Simulation summary

With DFT (LDA), we obtain for Ti2AlN MAX phase (11-20) (4.5 Å film) a density of states N(E) averaged over approximately EF ± 0.2 eV of 0.631 states/eV per atom.

With DFT-PBE, we obtain for MoSiC2 (11-20) (space group P6_3mc) (4.7 Å film) a density of states N(E) averaged over approximately EF ± 0.2 eV of 0.329 states/eV per atom.

With DFT-PBE, we obtain for MnP-type PdSi (010) (6.9 Å film) a density of states N(E) averaged over approximately EF ± 0.2 eV of 0.362 states/eV per atom.

Calculations on Ba2PtAuAs2 (11-20) (space group P-6m2) (4.5 Å film) with DFT-PBE yield a density of states N(E) averaged over approximately EF ± 0.2 eV of 0.449 states/eV per atom.

Calculations on ZnAuGe2 (space group Pmn21) with DFT-PBE yield a density of states N(E) averaged over approximately EF ± 0.2 eV of 0.408 states/eV per atom.

Calculations on the (10-11) surface of Ag (space group R-3m) (12.3 Å film) with DFT-PBEsol yield a density of states N(E) averaged over approximately EF ± 0.2 eV of 0.267 states/eV per atom.

Calculations on MoCrAl (110) (space group I4mm) (10.8 Å film) with DFT-PBEsol (remark: doubtful) yield a density of states N(E) averaged over approximately EF ± 0.2 eV of 0.863 states/eV per atom.

Calculations on PdNiGaAs (010) (space group Pmn2_1) (11.3 Å film) with DFT-r2SCAN yield a density of states N(E) averaged over approximately EF ± 0.2 eV of 0.460 states/eV per atom.